Simulation summary

1. trigonal Zr3S5Te (space group P3m1, no. 156), +3% [11-20] uniaxial strain, lateral dimensions fixed: r²SCAN+D3(BJ) lowest optical phonon frequency at Γ (imaginary shown as negative) 20.21 cm-1
2. MgRu2ZnGa2 (space group P-3m1): DFT (PBEsol) K_0 151 GPa
3. rhombohedral Y2Ge (space group R-3m, no. 166): DFT (PBEsol) (remark: without LO-TO splitting) highest Γ-point phonon frequency 180 cm-1
4. orthorhombic Sc6AlN7 (space group Immm, no. 71), (001) plane strained biaxially by +1.6%, remaining dimensions unchanged: PET-OMAD-S (machine-learned potential) strain-induced change in total energy 8.339 meV/atom, direction-averaged in-plane stress σ_ip (positive for tension) 7.502 GPa
5. Al3NP2 (space group P3m1), -2% biaxial strain in the (0001) plane: B3PW91 calculated band-gap energy 1.19 eV
6. orthorhombic NiAu2CuSn2 (space group Immm, no. 71), at 8 GPa: vdW-DF average volume per atom 17.9 Å3/atom
7. tetragonal gadolinium oxyfluoride (GdOF) (space group P4/nmm, no. 129): PBEsol+SOC largest local magnetic moment (spin contribution) 6.748 μB, maximum absolute m_orb over all atomic sites 0.013 μB
8. monoclinic HgTl2PbCl4 (space group C2/m, no. 12), (100) plane strained biaxially by -3%, remaining dimensions unchanged: r2SCAN meta-GGA (remark: without LO-TO splitting) highest Γ-point phonon frequency 210 cm-1